{"formula": "WNb3Se2S6", "sg": "Imm2, orthorhombic", "xc": "r2SCAN+rVV10", "DOS(E_F) [per eV per atom]": 0.30}
{"formula": "Sn2In2KBr7", "sg": "Imm2, orthorhombic", "xc": "r2SCAN+rVV10 shifted to the HSE06 gap", "refractive index along the a axis at 589 nm": 3.12, "b-axis refractive index at 589 nm": 2.77, "index of refraction along c at a wavelength of 589 nm": 2.97}
{"formula": "Pt2Ca6N", "sg": "P2_1/c, monoclinic", "xc": "r2SCAN meta-GGA", "Ca-3d N(E_F) per eV per Ca atom": 0.32, "Pt-5d N(E_F) per eV per Pt atom": 0.075, "N-2p N(E_F) per eV per N atom": 0.23}
{"formula": "Pt2RuV", "sg": "P4/mmm, tetragonal", "xc": "r2SCAN meta-GGA", "bare Drude plasma energy [eV]": 5.93, "minimum unscreened ħω_p over polarizations [eV]": 5.86, "solar absorptivity of the opaque material [%]": 33, "visible light transmittance of a 10 nm film [%]": 8, "width of the hyperbolic frequency range [eV]": 0.00, "average interband contribution to Im(ε) in the 800–2500 nm range": 41}